DFT results

Ga4La3Pt4 (C2/m), zinc on the platinum site (ZnPt) (6-fold site), 1/12 substitution
functional: optB88-vdW
density of electronic states g(E) within roughly 0.4 eV on either side of the Fermi level: 0.503 states/eV per atom

In2NiRh4Zn (P4/mmm), tin on the indium site (SnIn) (site 2 of 2), 25% Sn substitution
functional: PBEsol
density of electronic states g(E) within roughly 0.4 eV on either side of the Fermi level: 0.720 states/eV per atom
DOS spin polarization near EF: -35.58 %
total spin moment per cell: 3.154 μ_B
max. atomic spin moment ms: 0.800 μ_B

Al4CuIrNi2 (Pmm2), neutral antisite copper on the iridium sublattice (CuIr) (next to 8 Al, 3 Cu and 3 Ir), 32 atoms per supercell
functional: r2SCAN
density of electronic states g(E) within roughly 0.4 eV on either side of the Fermi level: 0.311 states/eV per atom

Sc6Al2CO (Fm-3m)
functional: PBEsol
density of electronic states g(E) within roughly 0.4 eV on either side of the Fermi level: 0.446 states/eV per atom

RuRh2Al3 (P4/mmm), Pb substituting for Al (8-fold site), 1 in 12
functional: AM05
density of electronic states g(E) within roughly 0.4 eV on either side of the Fermi level: 0.295 states/eV per atom

Ir2Mg3Y3Zn (P31m)
functional: LDA
density of electronic states g(E) within roughly 0.4 eV on either side of the Fermi level: 0.642 states/eV per atom

Ru5Sn7 (I4mm), Si substituting for Sn (site 3 of 3), 1 in 21
functional: PBEsol
density of electronic states g(E) within roughly 0.4 eV on either side of the Fermi level: 0.696 states/eV per atom

Ti3Sn (Pm-3m), Pt substituting for Sn, 25% Pt
functional: LAK
density of electronic states g(E) within roughly 0.4 eV on either side of the Fermi level: 1.271 states/eV per atom

B2La2N2NiRh (P-4m2), aluminum on the boron site (AlB), 12.5% Al substitution
functional: PBEsol
density of electronic states g(E) within roughly 0.4 eV on either side of the Fermi level: 0.310 states/eV per atom

S4SnTe2Ti2 (Cm)
functional: optB88-vdW
density of electronic states g(E) within roughly 0.4 eV on either side of the Fermi level: 0.339 states/eV per atom
formation energy referenced to the C2/m phases of Ti3S4Te2 and Sn3S4Te2: 50.02 meV/atom

SrY3Zn4 (P4/mmm)
functional: HSE03
density of electronic states g(E) within roughly 0.4 eV on either side of the Fermi level: 0.653 states/eV per atom

ClLa5Sn3 (P63/mcm), carbon on the chlorine site (CCl), 1/4 substitution
functional: LDA
density of electronic states g(E) within roughly 0.4 eV on either side of the Fermi level: 0.721 states/eV per atom